{"formula": "ScHfFe4", "sg": "P6_3mc", "xc": "r²SCAN", "mean energy of a set of vacancies [eV]": 2.99}
{"formula": "TaGe2", "sg": "I4/mmm", "xc": "r²SCAN", "mean energy of a set of vacancies [eV]": 2.74}
{"formula": "BaAg3Al2", "sg": "Cmcm", "xc": "r²SCAN", "mean energy of a set of vacancies [eV]": 1.15}
{"formula": "ThRu2Ge2", "sg": "I4/mmm", "xc": "r²SCAN", "mean energy of a set of vacancies [eV]": 2.41}